Relaxed structures from a DFT study of an α-In2Se3-type monolayer of In2SeTe2 (Te-In-Se-In-Te from the bottom)

They can include metastable forms, forms that only their symmetry keeps from distorting, and reference structures, such as a clean host or a free molecule. Many lattices were held, and may come from another functional.

A free-standing sheet (2 In, 1 Se and 2 Te atoms), relaxed in r2SCAN+rVV10:
5
Lattice="3.693 -2.1321 0 3.693 2.1321 0 0 0 21" pbc="T T F"
Te 5.909 0 7.234
In 0.985 0 8.692
Se 3.447 0 10.5
In 5.909 0 12.308
Te 0.985 0 13.766

A free-standing sheet (2 In, 1 Se and 2 Te atoms), relaxed in r2SCAN+rVV10:
5
Lattice="3.693 -2.1321 0 3.693 2.1321 0 0 0 21" pbc="T T F"
Te 0.001 0 6.939
In 2.463 0 8.325
Se 2.462 0 10.843
In 4.923 0 12.458
Te 7.384 0 13.935

A free-standing sheet (2 In, 1 Se and 2 Te atoms), relaxed in r2SCAN+rVV10:
5
Lattice="3.693 -2.1321 0 3.693 2.1321 0 0 0 21" pbc="T T F"
Te 2.954 0 7.002
In 5.416 0 8.388
Se 5.416 0 10.907
In 2.954 0 12.521
Te 0.492 0 13.997

A free-standing sheet (2 In, 1 Se and 2 Te atoms), relaxed in r2SCAN+rVV10 with the lattice free:
5
Lattice="3.5698 -2.061 0 3.5698 2.061 0 0 0 21" pbc="T T F"
Te 5.712 0 7.128
In 0.952 0 8.694
Se 3.332 0 10.5
In 5.712 0 12.306
Te 0.952 0 13.872

A free-standing sheet (2 In, 1 Se and 2 Te atoms), relaxed in r2SCAN+rVV10 with the lattice free:
5
Lattice="3.7205 -2.148 0 3.6457 2.0184 0 0 0 21" pbc="T T F"
Te 6.03 -0.118 7.123
In 1.085 -0.132 8.6
Se 2.966 0.212 10.5
In 6.044 -0.135 12.4
Te 1.063 -0.129 13.877

A free-standing sheet (2 In, 1 Se and 2 Te atoms), relaxed in r2SCAN+rVV10 with the lattice free:
5
Lattice="3.6803 -2.1248 0 3.7122 2.18 0 0 0 21" pbc="T T F"
Te 6.404 0.54 7.013
In 1.436 0.511 8.415
Se 2.904 0.341 10.5
In 5.703 -0.598 12.585
Te 4.514 1.515 13.987

A free-standing sheet (2 In, 1 Se and 2 Te atoms), relaxed in r2SCAN+rVV10 with the lattice free:
5
Lattice="3.6929 -2.1322 0 3.6929 2.1322 0 0 0 21" pbc="T T F"
Te 0 0 6.939
In 2.462 0 8.325
Se 2.462 0 10.844
In 4.924 0 12.458
Te 0 0 13.935

A free-standing sheet (2 In, 1 Se and 2 Te atoms), relaxed in r2SCAN+rVV10 with the lattice free:
5
Lattice="3.6963 -2.1341 0 3.6963 2.1341 0 0 0 21" pbc="T T F"
Te 2.957 0 7.004
In 5.421 0 8.389
Se 5.421 0 10.908
In 2.957 0 12.521
Te 0.493 0 13.994

A free-standing sheet (2 In, 1 Se and 2 Te atoms), relaxed in r2SCAN+rVV10:
5
Lattice="3.693 -2.1321 0 3.693 2.1321 0 0 0 21" pbc="T T F"
Te 6.282 0.323 7.058
In 1.314 0.294 8.482
Se 2.928 0.3 10.5
In 5.819 -0.433 12.518
Te 0.892 -0.484 13.942

A free-standing sheet (2 In, 1 Se and 2 Te atoms), relaxed in r2SCAN+rVV10 while held at one point of the path of reversal:
5
Lattice="3.693 -2.1321 0 3.693 2.1321 0 0 0 21" pbc="T T F"
Te 6.281 0.323 7.063
In 1.314 0.295 8.487
Se 2.927 0.298 10.505
In 5.819 -0.432 12.522
Te 0.892 -0.484 13.946

A free-standing sheet (2 In, 1 Se and 2 Te atoms), relaxed in r2SCAN:
5
Lattice="3.7167 -2.1458 0 3.7167 2.1458 0 0 0 21" pbc="T T F"
Te 5.947 0 7.238
In 0.991 0 8.685
Se 3.469 0 10.5
In 5.947 0 12.315
Te 0.991 0 13.762

A free-standing sheet (2 In, 1 Se and 2 Te atoms), relaxed in r2SCAN:
5
Lattice="3.7167 -2.1458 0 3.7167 2.1458 0 0 0 21" pbc="T T F"
Te 0 0 6.946
In 2.477 0 8.321
Se 2.478 0 10.844
In 4.955 0 12.462
Te 0 0 13.928

A free-standing sheet (2 In, 1 Se and 2 Te atoms), relaxed in r2SCAN:
5
Lattice="3.7167 -2.1458 0 3.7167 2.1458 0 0 0 21" pbc="T T F"
Te 2.973 0 7.009
In 5.451 0 8.384
Se 5.451 0 10.908
In 2.973 0 12.525
Te 0.496 0 13.99

A free-standing sheet (2 In, 1 Se and 2 Te atoms), relaxed in r2SCAN with the lattice free:
5
Lattice="3.6196 -2.0898 0 3.6196 2.0898 0 0 0 21" pbc="T T F"
Te 5.791 0 7.168
In 0.965 0 8.671
Se 3.378 0 10.5
In 5.791 0 12.329
Te 0.965 0 13.832

A free-standing sheet (2 In, 1 Se and 2 Te atoms), relaxed in r2SCAN with the lattice free:
5
Lattice="3.7212 -2.1484 0 3.7551 2.2072 0 0 0 21" pbc="T T F"
Te 2.842 -1.497 6.971
In 1.57 0.695 8.342
Se 2.875 0.382 10.5
In 5.673 -0.793 12.658
Te 4.485 1.35 14.029

A free-standing sheet (2 In, 1 Se and 2 Te atoms), relaxed in r2SCAN with the lattice free:
5
Lattice="3.7166 -2.146 0 3.7166 2.146 0 0 0 21" pbc="T T F"
Te 0 0 6.946
In 2.478 0 8.321
Se 2.479 0 10.844
In 4.956 0 12.462
Te -0.001 0 13.928

A free-standing sheet (2 In, 1 Se and 2 Te atoms), relaxed in r2SCAN with the lattice free:
5
Lattice="3.7198 -2.1476 0 3.7198 2.1476 0 0 0 21" pbc="T T F"
Te 2.976 0 7.011
In 5.456 0 8.384
Se 5.456 0 10.908
In 2.976 0 12.525
Te 0.496 0 13.987

A free-standing sheet (2 In, 1 Se and 2 Te atoms), relaxed in r2SCAN:
5
Lattice="3.7167 -2.1458 0 3.7167 2.1458 0 0 0 21" pbc="T T F"
Te 2.817 -1.524 6.958
In 1.528 0.628 8.355
Se 2.865 0.348 10.5
In 5.671 -0.779 12.645
Te 4.462 1.326 14.042

A free-standing sheet (2 In, 1 Se and 2 Te atoms), relaxed in r2SCAN while held at one point of the path of reversal:
5
Lattice="3.7167 -2.1458 0 3.7167 2.1458 0 0 0 21" pbc="T T F"
Te 2.822 -1.532 6.962
In 1.532 0.613 8.36
Se 2.894 0.402 10.5
In 5.649 -0.797 12.653
Te 4.447 1.314 14.048

A free-standing sheet (2 In, 1 Se and 2 Te atoms), relaxed in PBEsol:
5
Lattice="3.6812 -2.1253 0 3.6812 2.1253 0 0 0 21" pbc="T T F"
Te 5.89 0 7.245
In 0.982 0 8.734
Se 3.436 0 10.5
In 5.89 0 12.266
Te 0.982 0 13.755

A free-standing sheet (2 In, 1 Se and 2 Te atoms), relaxed in PBEsol:
5
Lattice="3.6812 -2.1253 0 3.6812 2.1253 0 0 0 21" pbc="T T F"
Te 0.001 0 6.946
In 2.455 0 8.336
Se 2.454 0 10.86
In 4.908 0 12.441
Te 7.361 0 13.917

A free-standing sheet (2 In, 1 Se and 2 Te atoms), relaxed in PBEsol:
5
Lattice="3.6812 -2.1253 0 3.6812 2.1253 0 0 0 21" pbc="T T F"
Te 2.945 0 7.015
In 5.399 0 8.404
Se 5.399 0 10.93
In 2.945 0 12.509
Te 0.491 0 13.984

A free-standing sheet (2 In, 1 Se and 2 Te atoms), relaxed in PBEsol with the lattice free:
5
Lattice="3.5475 -2.0482 0 3.5475 2.0482 0 0 0 21" pbc="T T F"
Te 5.676 0 7.135
In 0.946 0 8.709
Se 3.311 0 10.5
In 5.676 0 12.291
Te 0.946 0 13.865

A free-standing sheet (2 In, 1 Se and 2 Te atoms), relaxed in PBEsol with the lattice free:
5
Lattice="3.7182 -2.1467 0 3.6258 1.9867 0 0 0 21" pbc="T T F"
Te 5.982 -0.184 7.142
In 1.051 -0.187 8.625
Se 2.967 0.191 10.5
In 6.054 -0.107 12.375
Te 1.082 -0.086 13.858

A free-standing sheet (2 In, 1 Se and 2 Te atoms), relaxed in PBEsol with the lattice free:
5
Lattice="3.681 -2.1251 0 3.681 2.1251 0 0 0 21" pbc="T T F"
Te 0 0 6.946
In 2.453 0 8.335
Se 2.454 0 10.861
In 4.909 0 12.441
Te 0.001 0 13.917

A free-standing sheet (2 In, 1 Se and 2 Te atoms), relaxed in PBEsol with the lattice free:
5
Lattice="3.686 -2.1281 0 3.686 2.1281 0 0 0 21" pbc="T T F"
Te 2.949 0 7.019
In 5.406 0 8.404
Se 5.406 0 10.931
In 2.949 0 12.508
Te 0.491 0 13.98

A free-standing sheet (2 In, 1 Se and 2 Te atoms), relaxed in PBEsol:
5
Lattice="3.6812 -2.1253 0 3.6812 2.1253 0 0 0 21" pbc="T T F"
Te 6.095 0.097 7.159
In 1.154 0.038 8.602
Se 2.986 0.26 10.5
In 5.943 -0.169 12.398
Te 1 -0.226 13.841

A free-standing sheet (2 In, 1 Se and 2 Te atoms), relaxed in PBEsol while held at one point of the path of reversal:
5
Lattice="3.6812 -2.1253 0 3.6812 2.1253 0 0 0 21" pbc="T T F"
Te 6.101 0.103 7.161
In 1.159 0.044 8.604
Se 2.987 0.267 10.504
In 5.936 -0.178 12.406
Te 0.995 -0.236 13.848

A free-standing sheet (2 In, 1 Se and 2 Te atoms), relaxed in LDA with the lattice free:
5
Lattice="3.6447 -2.1043 0 3.6447 2.1043 0 0 0 21" pbc="T T F"
Te 0 0 7.045
In 2.43 0 8.427
Se 2.43 0 10.934
In 4.86 0 12.5
Te 0 0 13.973

A free-standing sheet (2 In, 1 Se and 2 Te atoms), relaxed in LDA:
5
Lattice="3.6447 -2.1043 0 3.6447 2.1043 0 0 0 21" pbc="T T F"
Te 5.832 0 7.265
In 0.972 0 8.753
Se 3.402 0 10.5
In 5.832 0 12.247
Te 0.972 0 13.735

A free-standing sheet (2 In, 1 Se and 2 Te atoms), relaxed in LDA:
5
Lattice="3.6447 -2.1043 0 3.6447 2.1043 0 0 0 21" pbc="T T F"
Te 0 0 6.969
In 2.43 0 8.351
Se 2.43 0 10.858
In 4.859 0 12.424
Te 0 0 13.897

A free-standing sheet (2 In, 1 Se and 2 Te atoms), relaxed in LDA:
5
Lattice="3.6447 -2.1043 0 3.6447 2.1043 0 0 0 21" pbc="T T F"
Te 2.916 0 7.037
In 5.346 0 8.418
Se 5.346 0 10.926
In 2.916 0 12.492
Te 0.486 0 13.962

A free-standing sheet (2 In, 1 Se and 2 Te atoms), relaxed in LDA with the lattice free:
5
Lattice="3.5157 -2.0298 0 3.5157 2.0298 0 0 0 21" pbc="T T F"
Te 5.625 0 7.16
In 0.938 0 8.726
Se 3.281 0 10.5
In 5.625 0 12.274
Te 0.938 0 13.84

A free-standing sheet (2 In, 1 Se and 2 Te atoms), relaxed in LDA with the lattice free:
5
Lattice="3.6802 -2.1247 0 3.5912 1.9707 0 0 0 21" pbc="T T F"
Te 5.917 -0.183 7.169
In 1.035 -0.185 8.647
Se 2.951 0.183 10.5
In 5.992 -0.098 12.353
Te 1.071 -0.077 13.831

A free-standing sheet (2 In, 1 Se and 2 Te atoms), relaxed in LDA with the lattice free:
5
Lattice="3.6521 -2.0422 0 3.6521 2.0422 0 0 0 21" pbc="T T F"
Te 6.075 0 7.159
In 1.143 0 8.62
Se 2.913 0 10.534
In 5.937 0 12.353
Te 0.975 0 13.835

A free-standing sheet (2 In, 1 Se and 2 Te atoms), relaxed in LDA with the lattice free:
5
Lattice="3.6497 -2.1071 0 3.6497 2.1071 0 0 0 21" pbc="T T F"
Te 2.92 0 7.041
In 5.353 0 8.418
Se 5.353 0 10.927
In 2.92 0 12.49
Te 0.487 0 13.957

A free-standing sheet (2 In, 1 Se and 2 Te atoms), relaxed in LDA:
5
Lattice="3.6447 -2.1043 0 3.6447 2.1043 0 0 0 21" pbc="T T F"
Te 6 0.053 7.199
In 1.113 -0.007 8.64
Se 2.978 0.244 10.5
In 5.908 -0.118 12.36
Te 1.01 -0.172 13.801

A free-standing sheet (2 In, 1 Se and 2 Te atoms), relaxed in LDA while held at one point of the path of reversal:
5
Lattice="3.6447 -2.1043 0 3.6447 2.1043 0 0 0 21" pbc="T T F"
Te 6.004 0.058 7.201
In 1.116 -0.003 8.642
Se 2.978 0.249 10.504
In 5.903 -0.126 12.368
Te 1.006 -0.179 13.808

A free-standing sheet (6 In, 3 Se and 6 Te atoms), loosely relaxed in r2SCAN+rVV10:
15
Lattice="11.0789 -6.3964 0 3.693 2.1321 0 0 0 21" pbc="T T F"
Te 13.649 -4.178 7.021
Te 6.065 -0.113 7.103
Te 9.927 -2.028 7.217
In 1.347 0.016 8.368
In 8.718 -4.244 8.491
In 4.813 -2.189 8.734
Se 6.973 -1.478 10.518
Se 2.634 0.267 10.592
Se 9.881 -4.198 10.774
In 5.794 0.335 12.341
In 12.843 -4.186 12.461
In 8.784 -2.334 12.549
Te 4.542 -1.88 13.74
Te 0.516 0.04 13.9
Te 11.285 -2.279 13.997

A free-standing sheet (6 In, 3 Se and 6 Te atoms), loosely relaxed in r2SCAN+rVV10:
15
Lattice="11.0789 -6.3964 0 3.693 2.1321 0 0 0 21" pbc="T T F"
Te 6.078 -0.302 6.818
Te 9.744 -2.258 7.243
Te 13.551 -4.145 7.325
In 1.423 -0.184 8.188
In 4.723 -2.126 8.548
In 8.37 -4.146 8.843
Se 3.107 -0.549 10.225
Se 6.645 -2.393 10.501
Se 10.164 -4.257 10.776
In 5.986 -0.069 12.132
In 9.599 -2.069 12.458
In 13.321 -3.781 12.805
Te 1.187 0.167 13.649
Te 4.597 -1.932 13.756
Te 8.169 -3.954 14.179
